DFT results

GGA-PBE predicts that LiO in P-62m has a lowest zone-centre optic mode frequency (negative when imaginary) of 86.27 cm⁻¹, a relative permittivity ε_r (electronic contribution, averaged over directions) of 2.870, a static refractive index n(0) averaged over directions of 1.694 and a birefringence (n_e − n_o) of 0.303. PBE+U predicts that VTeO3F in P21/m has a net magnetic moment μ of 0.00 μB per atom.